DFT results

[OFR2] NScSnTi (P63mc), V_N^× defect, 32-atom supercell, elemental reference states (remark: doubtful: it includes the strain energy of another functional's geometry): formation energy E_f = 4.77 eV
[DFT-PBEsol] Au4Cu (I4/mmm): softest optical mode frequency at q = 0 (negative if unstable) = 49.17 cm-1
[DFT-r2SCAN] B2CU (R-3m), N_C defect, site fraction 1/6 (remark: doubtful: it includes the strain energy of another functional's geometry): ΔE_sub = -1.24 eV
[DFT-r2SCAN] C2Mg, (110)-oriented slab, ~14 Å thick, outermost C replaced by Ge: CBM depth below vacuum = 3.89 eV
[DFT-HSE06] Al4NiRh2 (R-3m): calculated VBM–CBM gap = 0.00 eV
[PBEsol+DMFT] C4CrMoW2 (P-62m): calculated VBM–CBM gap = 0.00 eV
[DFT-r2SCAN] CrNb5 (Cmmm): density of states within about 0.2 eV of the Fermi energy = 1.228 states/eV per atom
[vdW-DF3-opt1] GaMg6Sn (P4/mmm), Ga_Mg^× defect (next to 8 Mg and 4 Sn), 32-atom supercell, elemental reference states: formation energy E_f = 0.11 eV
[DFT-r2SCAN] Cr (Pm-3n), Na_Cr defect (12-fold site), site fraction 1/32: ΔE_sub = 5.33 eV
[DFT-PBEsol] LuO3V perovskite, (100) face, thickness t = 11.1 Å: net magnetic moment μ = 0.40 μ_B/atom
[DFT-r2SCAN] AgGaHg2S2Se2 (Fmm2): average nearest-neighbor distance around S (CN = 4) = 2.508 Å
[HISS] HgZnSeTe (P3m1), (11-20) surface, 4.3 Å film: calculated direct gap E_g,dir = 2.973 eV